* Ge2STeSe2 (Cm): rev-vdW-DF2 (remark: doubtful: the gap is so narrow that the bands may be inverted) directionally averaged hole effective mass (harmonic mean) 1.445 m_e
* ZrK3NaSe4 (P-43m): HLE16 m_e* 4.04 m_e
* AgZrZn2 (P4/mmm): PET-MAD-S 1.6 (machine-learned potential) lowest Γ-point phonon frequency excluding acoustic modes (imaginary reported as negative) 114.7 cm^-1
* AuRbF6 (R-3m): r2SCAN meta-GGA volume 16.5 Å^3/atom